Ba2CaWO6 (space group C2/m) by DFT (r2SCAN) => electron density of states mass 1.7 m_e, effective density of conduction states at 300 K 5.5e+19 per cm³, distance to the next conduction band 0.87 eV, hole mass 3.2 m_e, hole density of states mass 11 m_e, effective density of valence states at 300 K 9.4e+20 per cm³
YCuGa (space group P-6m2) by DFT (r2SCAN) => width of hyperbolic range 0.00 eV, mean interband ε2 from 800 to 2500 nm 28
Zr3AgC (space group Cmcm) by DFT (r2SCAN) => shear modulus 57.7 GPa, Young's modulus 151 GPa, Poisson ratio 0.31, density 7.12 g/cm³, hydrostatic bulk modulus 128 GPa, universal anisotropy index 0.55
Cu2NiS3 (space group Imm2) by DFT (r2SCAN) => electrons per atom (filled shells, Cu 3d) 9.5, band centre from the Fermi level (filled shells, Cu 3d) -2.63 eV, electrons per atom (filled shells, Ni 3d) 8.5, band centre from the Fermi level (filled shells, Ni 3d) -2.59 eV, electrons per atom (filled shells, S 3p) 4.8, band centre from the Fermi level (filled shells, S 3p) -3.84 eV
NaFe2(SO3)2(OH)·H2O (space group P-1) by hybrid DFT (HSE06) => computed least direct gap 3.80 eV
Sr2Ca6Pd (space group Fm-3m) by DFT (r2SCAN) => permittivity at 633 nm (ε1) -9.0, permittivity at 633 nm (ε2) 5.5
Y5RhZn4 (space group P4/mmm) by DFT (r2SCAN) => elastic constant (C11) 111 GPa, elastic constant (C12) 58.2 GPa, elastic constant (C13) 53.3 GPa, elastic constant (C33) 102 GPa, elastic constant (C44) 41.5 GPa, elastic constant (C66) 47.6 GPa
CaCoN (space group P4/mmm) by r²SCAN shifted to the HSE06 gap => computed onset above band gap 0.00 eV, onset of direct absorption at 10 per μm 1.05 eV, efficiency of an ideal solar cell 0.5 μm thick by direct absorption 25.2 %
NaMg2AlF8 (space group Cmmm) by DFT (r2SCAN) => computed least direct gap 7.88 eV
mullite-type PrMn2O5 by r²SCAN+U shifted to the HSE06 gap => refractive index at long wavelengths 2.25, electronic permittivity 5.07, refractive index at 589 nm 2.35, birefringence at long wavelengths 0.160, birefringence at 589 nm 0.178, Abbe number 16
Hf4SiTe5 (space group C2/m) by r²SCAN+rVV10 => field gradient Vzz (Si) -0.73 ×10²¹ V/m², field gradient's asymmetry (Si) 0.10
Nb4C2BiAs (space group P-6m2) by DFT (r2SCAN) => unscreened plasma energy of free electrons 4.38 eV, lowest plasmon 20.38 eV, plasmonic quality −ε1/ε2 at 633 nm 0.01, sunlight absorbed by an opaque piece 41 %, daylight through a 10 nm film 21 %, width of hyperbolic range 0.00 eV